DFT results

We ran r2SCAN meta-GGA on the (11-20) surface of ordered PdIn0.5Ga0.5 (P6_3/mmc) and found that its surface energy per unit area is 1.25 J/m^2.

We ran r²SCAN+rVV10 on the (31-1) surface of Fe5B2 (C2/c) and found that its surface energy per unit area is 3.02 J/m^2.

We ran r2SCAN meta-GGA on the (311) surface of Zr3Al3C (Fd-3m) and found that its surface energy per unit area is 1.87 J/m^2.

We ran r2SCAN meta-GGA on the (111) surface of Fe2C (Pnnm) and found that its surface energy per unit area is 2.04 J/m^2.

When the (10-1) surface of BiNiO(AsO4) (P-1) is calculated with r2SCAN meta-GGA, the surface energy per unit area is 0.69 J/m^2.

We ran r²SCAN+rVV10 on the (11-1) surface of AsTeSe3 (P2_1/m) (remark: perhaps lowered by a distortion) and found that its surface energy per unit area is 0.14 J/m^2.

We ran r2SCAN meta-GGA on the (110) surface of Li3ZnAl2 (P2_1/m) and found that its surface energy per unit area is 0.82 J/m^2.

When the (101) surface of magnesium hydroxyfluoride (Pnma) is calculated with r²SCAN+rVV10, the surface energy per unit area is 0.72 J/m^2.